Computed values

According to r²SCAN+rVV10, Eu4Sb2O (No. 139) has a L* of 61, an a* (CIELAB colour) of -1, a yellowness (b*) of -6 and a CIELAB chroma C* of 6.